When a freestanding (110) thin film (t = 1.13 nm) of MoSi₂ (I4/mmm) (5 atomic layers, with 5.6 F atoms/nm² adsorbed in an ordered layer on the top face) is calculated with RPBE on rescaled r2SCAN geometries (remark: this method missed its lab check on elements' work functions), the mean work function φ (upper and lower surfaces) is 4.71 eV.

When a freestanding (100) thin film (t = 0.72 nm) of NiAl (Pm-3m) (5 atomic layers, both faces Al-terminated, with 6.1 O atoms/nm² adsorbed in an ordered layer on the top face) is calculated with RPBE on rescaled r2SCAN geometries (remark: this method missed its lab check on elements' work functions), the mean work function φ (upper and lower surfaces) is 4.59 eV.

When the TiN(100) surface carrying 8.4 adsorbed bromine atoms per nm², with no adsorbates beforehand (0.71 nm² cell) is calculated with rev-vdW-DF2//r2SCAN+rVV10, the work function (WF) is 5.77 eV and the work function change relative to the unmodified surface is 2.58 eV.

When a coherent epitaxial Ni film on Au(111) (3 monolayers) is calculated with r2SCAN+rVV10, the work function (WF) is 4.16 eV, the closest film–substrate contact to Au, first film layer is 2.64 Å, the Bader atomic charge averaged over the first layer is 0.20 e, the absolute Hirshfeld spin moment per atom of the top layer is 1.02 μB and the ε_d − E_F (top layer) is -1.75 eV.

When an adlayer of PtCp on Si-terminated PtSi(011) (axes b < a < c) (1.58 nm² cell) is calculated with rev-vdW-DF2, the work function of the adsorbate-covered surface at 3.2 per nm² is 3.99 eV, the mean Bader charge per adsorbate at 3.2 per nm² is -0.73 e, the work function of the adsorbate-covered surface at 5.1 per nm² is 4.48 eV and the mean Bader charge per adsorbate at 5.1 per nm² is -0.67 e.

When a free-standing wire, 0.59 nm across and running along [100], of TiSi (Pnma) (12 atoms per repeat, as Ti6Si6) is calculated with r2SCAN (remark: this method missed its lab check on elements' work functions; partly reconstructed from the ideal cut; magnetic here, unlike the bulk, perhaps spuriously; counted from a Fermi level inside its gap), the WF is 3.73 eV.

We ran PBEsol on rescaled r2SCAN geometries on a free-standing wire, 0.55 nm across and running along [110], of Mo₂N (I4₁/amd) (12 atoms per repeat, as Mo8N4) (remark: this method missed its lab check on elements' work functions; partly reconstructed from the ideal cut; counted from a Fermi level inside its gap) and found that its WF is 3.99 eV.

We ran PBEsol on rescaled r2SCAN geometries on a free-standing 1.18 nm thick (111) film of Al3Sc (Pm-3m) (5 atomic layers, with 3.5 O atoms/nm² adsorbed in an ordered layer on the top face) (remark: this method missed its lab check on elements' work functions) and found that its mean work function φ (upper and lower surfaces) is 4.29 eV.